Computed values

[rev-vdW-DF2//r2SCAN+rVV10] silanol-terminated alpha-cristobalite SiO₂ (101) surface, 4.9 OH nm⁻², all single silanols, etch step H(g) → H (on its neighbour O), with none of the surface's bonds parted, though O-Si is stretched to 2.3 Å (the first reaction of H• near the Si-O back bond of (*O)2(*S)SiF; S in place of one of the site's O neighbours), periodic surface cell, 1.63 nm² in area (remark: not checked against measurements): adsorption energy of the reactant in the initial state, negative when bound = -0.08 eV, ΔE_rxn (separated reactants → product) = 0.52 eV